| Formula | System | Method | Remark | Result |
|---|---|---|---|---|
| amorphous In-Ga mixed oxide with a molar In-to-Ga ratio of 1:5 | Ga atom (neighbours O at 1.82, 1.83, 1.88 and 2.01 Å; nearest metal In at 2.85 Å; 3.61 Å from the defect) at an O vacancy holding one H (charge 0; as H on metal; the missing O was bonded to 3 Ga; nearest metals Ga at 1.7 Å, Ga at 1.9 Å, Ga at 2.2 Å, In at 3.1 Å and Ga at 3.4 Å) | HSE06 on r²SCAN geometries | a learned potential made the glass; this form is never the stable one in HSE06 | integrated s spin density within the atom's PAW sphere 0.008 electrons; α minus β p-electron population in the atom's PAW sphere 0.006 electrons; d-projected spin population within the atomic PAW sphere 0.005 electrons |
| amorphous indium gallium zinc oxide with an atomic ratio of In:Ga:Zn = 5:1:3 | O atom (neighbours Zn at 1.96 Å (which has 3 O), In at 2.10 Å (6 O), Zn at 2.10 Å (5 O), In at 2.21 Å (5 O); 3.01 Å from the defect) at an O vacancy (charge +1; the missing O was bonded to 2 In and 2 Zn; nearest metals Zn at 1.7 Å, In at 2.1 Å, In at 2.2 Å, Zn at 2.9 Å and Zn at 3.4 Å) | HSE06 on r²SCAN geometries | a learned potential made the glass; the structure isn't a minimum in HSE06; it may ionize in a larger cell; this form is never the stable one in HSE06 | integrated s spin density within the atom's PAW sphere 0.005 electrons; α minus β p-electron population in the atom's PAW sphere 0.035 electrons |
| amorphous Ga-Zn mixed oxide with a molar Ga-to-Zn ratio of 5:1 | Ga atom (neighbours O at 1.78, 1.84, 1.90 and 1.91 Å; nearest metal Ga at 2.92 Å; 4.43 Å from the defect) at an O vacancy (charge +1; the missing O was bonded to 3 Ga; nearest metals Ga at 1.5 Å, Ga at 1.9 Å, Ga at 2.2 Å, Ga at 3.2 Å and Ga at 3.6 Å) | HSE06 on r²SCAN geometries | a learned potential made the glass; this form is never the stable one in HSE06 | integrated s spin density within the atom's PAW sphere 0.001 electrons; α minus β p-electron population in the atom's PAW sphere 0.002 electrons; d-projected spin population within the atomic PAW sphere 0.001 electrons |
| amorphous indium gallium zinc oxide with an atomic ratio of In:Ga:Zn = 1:1:2 | In atom (neighbours O at 2.01, 2.10, 2.21, 2.23 and 2.28 Å; nearest metal Zn at 3.01 Å; 2.24 Å from the defect) at an O vacancy (charge +1; the missing O was bonded to 1 In, 1 Ga and 2 Zn; nearest metals Zn at 1.9 Å, Zn at 1.9 Å, In at 2.2 Å, Ga at 2.9 Å and Ga at 3.6 Å) | r²SCAN | a learned potential made the glass; it may ionize in a larger cell; this form is never the stable one in HSE06 | integrated s spin density within the atom's PAW sphere 0.006 electrons; α minus β p-electron population in the atom's PAW sphere 0.010 electrons; d-projected spin population within the atomic PAW sphere 0.008 electrons |